With RPBE//rev-vdW-DF2, we obtain for the reaction Al(Cp)* → Al* + (Cp)* on Al/Ir-terminated IrAl(110) an E$_{TS}$ − E$_{IS}$, with the adsorbed reactant as initial state of 1.74 eV and an E$_{TS}$ relative to the gas-phase reactant of -0.93 eV. With ωB97M-V//ωB97X-D3(BJ), we obtain for the reaction OsOCl⁺(g) → OsO(g) + Cl⁺(g) (remark: not checked against measurements; a ground state's spin is unsure; spin-contaminated; lacks the spin-orbit correction) an E$_{diss}$ at 0 K of 8.14 eV. With r2SCAN on HSE06 geometries, we obtain for interstitial N in zinc-blende GaAs [F-43m] (charge 0, spin 1/2, about C2v symmetry, nucleus: As with 4 Ga at 2.43 to 2.46 Å, 3.67 Å from the atom with the most spin, mean of 4 alike) a ⁷⁵As nuclear quadrupole coupling constant of 14.6 MHz and a net unpaired spin inside the atomic Voronoi polyhedron of 0.021 electrons. With DFT-LDA, we obtain for tetragonal (P42/nmc) ZrO2 with Ga on 6.25% of the cation sites and compensating vacancies on 1.56% of the O sites (clamped to the polar phase's (111) plane at +3% biaxial strain, in its own lowest orientation, one quasi-random Zr30Ga2O63 cell) (remark: not checked against measurements; the tetragonal cell is distorted, and is tetragonal only on average) a shortest edge length of the pseudo-cubic unit cell of 5.074 Å, a middle pseudocubic lattice parameter of 5.079 Å and a longest edge of the pseudocubic cell of 5.191 Å. Calculations on t-phase HfO$_2$ (space group P42/nmc) with 12.5 cation% La and 6.25 cation% W (fully relaxed, single Hf$_{26}$La$_4$W$_2$O$_{64}$ SQS) with GGA-PBEsol (remark: the same calculation in r2SCAN+rVV10 missed its lab check; the tetragonal cell is distorted, and is tetragonal only on average) yield a direction-averaged clamped-strain static permittivity of 33.2, a lowest principal static κ at fixed strain of 24.0, a middle principal static relative permittivity at fixed strain of 34.8 and a largest principal static relative permittivity ε^S of 40.8. With harmonic transition-state theory on optB88-vdW//rev-vdW-DF2, we obtain for the reaction AlH(CH3)Br* → AlHBr* + CH3* on Al-terminated Al3Ta(110) (remark: the same calculation in rev-vdW-DF2 missed its lab check on barriers) a base-10 logarithm of the forward reaction rate constant in s⁻¹ at 200 °C of 6.3, a base-10 logarithm of the forward reaction rate constant in s⁻¹ at 300 °C of 7.7, a base-10 logarithm of the forward reaction rate constant in s⁻¹ at 400 °C of 8.7, a log10 of the site-normalized backward rate constant in s⁻¹ at unit coverages, 300 °C of 13.1 and a log10 of the reactive sticking coefficient at 300 °C of 0.0. With rev-vdW-DF2, we obtain for the reaction Ni(PF3)4(g) + 2 Al(CH3)2Cl(g) + 3/2 H2(g) → NiAl(s) + Al(CH3)Cl2(g) + 4 PF3(g) + 3 CH4(g) (remark: this method missed its lab check, putting depositions too far uphill) a reaction energy without zero-point or thermal corrections of -1.23 eV, a reaction Gibbs energy at 200 °C with all gaseous species at partial pressures of 1 bar of -3.45 eV, a reaction Gibbs energy at 300 °C with all gaseous species at partial pressures of 1 bar of -3.90 eV and a reaction Gibbs energy at 400 °C with all gaseous species at partial pressures of 1 bar of -4.34 eV. Calculations on an ordered monolayer of the phosphonic acid C6H7O3P (R-PO(OH)2 → RPO3* + H2, R = phenyl) on clean W(110) single-crystal surface (4.72 molecules/nm², 2 per cell) with rev-vdW-DF2 (remark: this kind of calculation missed its lab check; such tilts were far too large) yield a mean tilt angle θ of the tails relative to the surface normal of 5 degrees.